{"formula": "calcium zinc oxide CaZnO₂", "sg": "#62", "case": "(001) surface plane, film thickness 5.3 Å", "xc": "HSE06", "electron affinity χ [eV]": 2.56}
{"formula": "barium zinc nitride Ba₄Zn₄N", "sg": "#139", "case": "Znᵢ⁰, 36 atoms per supercell", "xc": "r²SCAN+D4+SOC", "mean density of states in a window of roughly ±0.4 eV centred on EF [states/eV per atom]": 0.639}